Calculated properties

* zinc blende CdS in F-43m, Ca_Cd: r2SCAN with HSE06 band edges only thermodynamically stable charge state 0.00 e
* rhombohedral Bi2Te3 in R-3m, Se_Te, on the 3a site with 6 Bi neighbours at a mean 3.27 Å: r2SCAN+rVV10 with HSE06 band edges (remark: this method missed its lab check) only thermodynamically stable charge state 0.00 e